First-principles data

Compound & Symmetry & Case & Method & Remark & Surface energy per unit area [J/m^2] \\
\hline
Y2Al3Si2 & C2/m & (001) surface, 19.3 Å film & r²SCAN+SOC & - & 1.25 \\
(100) Cs$_2$PdS$_2$ surface & Cmc2$_1$, No. 36 & 3.7 Å thick & PET-OMAD-S (machine-learned potential) & - & 0.54 \\
YGaF6 & Fm-3m & (001) surface, 4.1 Å film & BLYP & doubtful: it includes the strain energy of another functional's geometry & 0.77 \\
(100) CaGa$_2$Pt$_2$ surface & I4/mmm, No. 139 & 6.1 Å thick & PET-OMat-S (machine-learned potential) & - & 0.90 \\
(110) MnP-type IrSi surface & - & 7.0 Å thick & SOGGA & doubtful: it includes the strain energy of another functional's geometry & 2.49 \\
(010) GeI$_3$Tl surface & Pnma, No. 62 & 8.6 Å thick & PET-OMat-S (machine-learned potential) & - & 0.07 \\
(110) B2 AlY surface & - & 5.0 Å thick & LDA & doubtful: it includes the strain energy of another functional's geometry & 1.29 \\
(100) AuCu$_2$Zn surface & I4/mmm, No. 139 & 7.5 Å thick & r2SCAN & - & 1.37 \\